Calculated properties

1. Al2As2InSb (Cm, monoclinic), same cell size and shape as InAl2P2Sb: PBEsol theoretical band gap E_g 0.99 eV
2. Sr2AgAuBi2 (P-4m2): HSE06 theoretical band gap E_g 0.00 eV
3. Sn2PtS3Se3 (P3m1), at 4.5 GPa: TASK theoretical band gap E_g 0.47 eV
4. HfNb2Sn (P2_1/m, monoclinic): r²SCAN theoretical band gap E_g 0.00 eV
5. Cd6FNSi2 (Fm-3m, cubic): LAK theoretical band gap E_g 0.00 eV
6. U3Si (I4/mcm), +0.8% biaxial strain in the (100) plane: HSE06 theoretical band gap E_g 0.00 eV [lab value: unstrained U3Si (I4/mcm): band gap 0 eV (metallic, no gap)]
7. Fe5Si (Cmmm): MVS theoretical band gap E_g 0.00 eV
8. CuPdPtV (F-43m, cubic): HSE12s theoretical band gap E_g 0.00 eV